PBE0-D3(BJ)//ωB97X-D3(BJ) gives the gas-phase dissociative ionization e⁻ + C2F5Cl → CF2Cl + CF3⁺ + 2 e⁻ (parent molecule: chloropentafluoroethane) a thermochemical threshold energy at 0 K of 12.78 eV.

HSE06 on r2SCAN geometries predicts that a Zn atom (bonded to 4 O at 1.92 to 2.03 Å) in amorphous InGaZnO4 cooled from the melt at 270 K/ps (defect-free, quenched sample 7) (remark: such values missed their lab check; a learned potential made the glass) has a quadrupole coupling C_Q of ⁶⁷Zn of -24.9 MHz.

transition-state theory on HSE06-D3(BJ)//r2SCAN+rVV10 with a CCSD(T) cluster correction gives the etch step (*N)2(*NH)SiF + FNO(g) → (*N)2SiF2 + *NH(NO) (FNO breaking the Si-N back bond (to *NH)) on beta-Si3N4 (0001) surface bearing 6.0 NH2 and 6.0 NH per nm² (1.50 nm² cell) (remark: r2SCAN+rVV10 missed its lab check on barriers; a lower path may exist) a log10 of the rate of crossing the barrier in s⁻¹ (from the gas at 1 Torr, per free site, 25 °C) of -21.0, a log10 of the rate of crossing the barrier in s⁻¹ (from the gas at 1 Torr, per free site, 250 °C) of -12.0, a log10 of the rate of crossing the barrier in s⁻¹ (from the gas at 1 Torr, per free site, 600 °C) of -7.0, a log10 of the rate constant of crossing the barrier in s⁻¹ (from the adsorbed state, 25 °C) of -12.2 and a log10 of the rate constant of crossing the barrier in s⁻¹ (from the adsorbed state, 250 °C) of -2.3.

HSE06-D3(BJ)//r2SCAN+rVV10 predicts that the reaction Ca* + BCl3(g) → [1 B in Ca's place, with 1 Cl adsorbed]* + CaCl2(g) at a top Ca atom (originally bonded to 5 O) on clean CaO(100) (1.37 nm² cell) (remark: not checked against measurements) has a reaction energy of the conversion of -1.19 eV.

r2SCAN+rVV10 predicts that a free-standing (-101) slab of monoclinic (P21/c) ZrO2 with 16 cation layers (bare) (remark: not checked against measurements; the k-mesh can miss a band edge) has an electron affinity (from the bulk band edge, mean of both faces) of 2.41 eV.

ωB97M-V/C-PCM//B3LYP-D4 predicts that the reaction of the H2PO4⁻ anion with Zr(OH)3–OZr(OH)3 (model compound for ZrO2) that cleaves the Zr–O linkage in water (3 further explicit waters, etchant at 1 mol/L, a path on which the metal first binds the new group) (remark: this method missed its lab check; includes the metal's uptake of water; the metal may hold too few waters; forms with a further bridge, which can be much lower, were left out) has a Gibbs energy of the third intermediate relative to the separated reactants (with the bond whole and a new group other than water on the metal, 25 °C) of -178.7 kJ/mol, a Gibbs energy of the fourth transition state relative to the separated reactants (Zr-O breaks, 25 °C) of -115.5 kJ/mol and a Gibbs energy of the product complex relative to the separated reactants (25 °C) of -105.5 kJ/mol.

r2SCAN+rVV10 gives the etch step (*O)SiF3 + HBr(g) → *OH + SiBrF3(g) (HBr breaking the last Si-O back bond; once the site has reacted with 2 HF) on single-silanol-terminated (101) surface of α-cristobalite SiO2 with a hydroxyl density of 4.9 nm⁻² (1.63 nm² cell) (remark: this method missed its lab check on barriers; a higher saddle may lie on the way; the saddle covers only a later part of the step) an activation barrier (from the start of the path) of 1.33 eV, a transition-state energy (relative to the separated reactants) of 0.91 eV and an overall barrier (largest rise from any state to a later one, desorption included) of 1.33 eV.

rev-vdW-DF2 gives the sublimation In2(C2H6NO)2(Me)4(s) → In2(C2H6NO)2(Me)4(g) (C2H6NO has SMILES CN(C)[O-]) (molecular crystal, space group P21/c, 2 formula units per primitive cell, hypothetical packing copied from the Ga analogue) (remark: this method missed its lab check on differences between like compounds; probably too high, as the crystal has no thermal expansion or disorder; the real compound may be bridged, and far less volatile) a sublimation entropy at 298 K and 1 bar of 233 J/(mol K).

r2SCAN meta-GGA gives polar orthorhombic (Pca21) Hf0.5Zr0.5O2 with Ba on 3.12% of the cation sites and compensating vacancies on 1.56% of the O sites ((001) film at +1% biaxial strain, one quasi-random Zr16Hf15BaO63 cell, single domain, axis 1 the long one and 3 along the polarization as counted from fluorite) (remark: not checked against measurements) an elastic constant C44 of 84 GPa, an elastic constant C55 of 71 GPa and an elastic constant C66 of 103 GPa.

HSE06-D3(BJ)//r2SCAN+rVV10 predicts that the etch step HCl(g) → Cl (on 2 In) + H (on 1 O) (HCl splitting its H-Cl bond, starting over In and O) on bare bixbyite In2O3(111) (1.78 nm² cell) (remark: not checked against measurements) has a reaction energy (from the separated reactants to the product) of -2.79 eV.

HSE06 hybrid DFT gives the complex formed by a missing Si atom and Si-site P in 4H-SiC (4H polytype, charge 0, spin 3/2, on the hexagonal site of Si and the quasi-cubic site of Si, about Cs symmetry, nucleus: Si with 4 C at 1.84 to 1.91 Å, 1.84 Å from the atom with the most spin, mean of 2 alike) (remark: the isotropic part lacks core polarization) an isotropic ²⁹Si hyperfine coupling a of 10.2 MHz and an axial ²⁹Si hyperfine coupling b (A∥ = a + 2b) of -0.25 MHz.

RPBE-D3(0) on r2SCAN+rVV10 geometries predicts that a single H atom on a freestanding 1H-WS2 monolayer with one S vacancy in the top surface (where it lands from above) has a net spin moment of 1 μB.